formula & space group & functional & mean nearest-neighbour (NN) distance of sodium for a coordination number of 4 [angstrom] \\
\hline
ordered Na₀.₅Li₁.₅ZnGeSe₄ & P1, No. 1 & DFT (PBEsol) & 2.819 \\
NaAgHgSiSeTe₃ & P1, No. 1 & DFT (PBEsol) & 2.990 \\
ordered KNa₀.₂₅Li₀.₇₅S₀.₅Se₀.₅ & Fmm2, No. 42 & DFT (r2SCAN) & 2.738 \\
NaAgIn₂Se₃Te & P1, No. 1 & hybrid DFT (HSE06) & 2.883 \\